DFT results

Compound, Symmetry, System, Method, Remark, Result
FeAs2, Pnnm, "+3% uniaxial strain along [100], other dimensions held", r2SCAN, doubtful, directional harmonic mean hole mass ⟨1/m_h*⟩⁻¹ 0.708 m0
Li2CAs2, #139, -, r2SCAN, -, directional harmonic mean hole mass ⟨1/m_h*⟩⁻¹ 0.282 m0
GaInP2, #115, -, LDA, -, directional harmonic mean hole mass ⟨1/m_h*⟩⁻¹ 0.153 m0
calcium monoselenide (CaSe), #194, -, PBEsol, -, directional harmonic mean hole mass ⟨1/m_h*⟩⁻¹ 0.394 m0
zinc silicon nitride (ZnSiN2), #156, at 1.5 gigapascals, SCAN, -, directional harmonic mean hole mass ⟨1/m_h*⟩⁻¹ 0.736 m0
hexagonal lanthanum oxysulphide, -, -, r2SCAN, -, directional harmonic mean hole mass ⟨1/m_h*⟩⁻¹ 1.584 m0
Sc2InN3, #164, -, SCAN, -, directional harmonic mean hole mass ⟨1/m_h*⟩⁻¹ 0.414 m0
cubic antiperovskite Ca3NSb, -, -, PBEsol, -, directional harmonic mean hole mass ⟨1/m_h*⟩⁻¹ 0.139 m0; G_VRH 53.06 GPa; Young's modulus (Voigt–Reuss–Hill average) 124.0 GPa; elastic modulus C11 134.7 GPa; elastic modulus C12 26.11 GPa